First-principles data

When the Pt_Ag defect in Ti2Pd3Ag (P4mm) (1 in every 4 substituted) is calculated with PBEsol, the substitution energy E_sub is -1.33 eV.

When the Ta_Sc defect in Sc2Pd4ZnIn (R-3m) (1 in every 8 substituted) is calculated with PET-OMat-S (machine-learned potential), the substitution energy E_sub is 1.91 eV.

We ran r2SCAN on the Zr_W defect in WO3 (P-42_1m) (1 in every 8 substituted) (remark: doubtful) and found that its substitution energy E_sub is 1.05 eV.

When the Br_Te defect in Ag2ZnGeTe4 (I-42m) (1 in every 16 substituted) is calculated with HSE06 (remark: doubtful: it includes the strain energy of another functional's geometry), the substitution energy E_sub is 0.10 eV.

We ran PET-MAD-S 1.6 (machine-learned potential) on Mg substituting for Al (next to 8 Al and 4 Rh) in Rh2Al5 (P63/mmc) (1 in 20) and found that its substitution energy E_sub is 0.43 eV.

We ran LDA on the Fe_Hf defect (6-fold site) in Hf3Si2 (P4/mbm) (1 in every 18 substituted) (remark: doubtful: it includes the strain energy of another functional's geometry) and found that its substitution energy E_sub is 2.39 eV.

When the P_Te defect in ScPd5Te (P4/mmm) (1 in every 4 substituted) is calculated with PET-OMat-S (machine-learned potential), the substitution energy E_sub is -0.36 eV.

When the In_Hg defect (site 1 of 3) in Hg5Zn2Te7 (F222) (1 in every 10 substituted) is calculated with WC (remark: doubtful), the substitution energy E_sub is 0.14 eV.

When the Zn_Mg defect in hexagonal MgB2 (1 in every 24 substituted) is calculated with PBEsol, the substitution energy E_sub is 1.22 eV.

We ran r²SCAN+SOC on the Bi_Sb defect in Al2AsSb (R-3m) (1 in every 13 substituted) (remark: doubtful: it includes the strain energy of another functional's geometry) and found that its substitution energy E_sub is 0.35 eV.

We ran PBEsol on Bi substituting for Mg in wurtzite MgSe (P63mc) (1 in 24) and found that its substitution energy E_sub is 3.55 eV.

When the Pb_Ru defect (site 2 of 2) in nine-layer rhombohedral BaRuO3 (1 in every 6 substituted) is calculated with GAM (remark: doubtful: it includes the strain energy of another functional's geometry), the substitution energy E_sub is 0.76 eV.

When the B_C defect (next to 3 Nb and 3 W) in Ta3Nb3W2C4 (P3m1) (1 in every 16 substituted) is calculated with PBEsol, the substitution energy E_sub is 0.22 eV.

We ran r²SCAN+rVV10+SOC on the Pb_Al defect in ZrNiCuAl (F-43m) (1 in every 8 substituted) (remark: doubtful) and found that its substitution energy E_sub is 1.27 eV.

When the Zn_Ge defect in diamond-cubic Ge (1 in every 54 substituted) is calculated with PBEsol (remark: doubtful), the substitution energy E_sub is 0.74 eV.

We ran r2SCAN on the Cl_Se defect (site 1 of 2) in a sheet of Pt3S2Se4 (1 in every 12 substituted) and found that its substitution energy E_sub is 0.50 eV.